Simulation summary

Crystal, Symmetry, System, Theory, Work function Φ [eV]
monoclinic Ba3Pt2Bi7 (10-1), "P2/m, no. 10", -, r²SCAN+rVV10, 3.61
orthorhombic MoGeSi (102), "Pnma, no. 62", -, r²SCAN, 4.49
KMnSe2, I-4m2, (110) surface, r²SCAN, 4.44
tetragonal Pt3Al (201), "P4/mbm, no. 127", -, r²SCAN, 5.06
CaPdCu4, F-43m, (110) surface, r²SCAN, 3.55
YCuAl, P-62m, (10-10) surface, r²SCAN, 3.09
orthorhombic LiCu3 (102), "Pmmn, no. 59", -, r²SCAN, 3.93
triclinic Co3Ni2Pt (001), "P-1, no. 2", -, r²SCAN, 5.06
tetragonal BaZr2Ru3PtAl2 (001), "P4/nmm, no. 129", -, r²SCAN, 2.16
tetragonal Ba2Gd5Te7 (001), "I4/mmm, no. 139", -, r²SCAN, 1.76
rhombohedral Sc2CS (10-14), "R-3m, no. 166", -, r²SCAN, 4.03
Ti2BN, P-3m1, (10-13) surface, r²SCAN, 3.71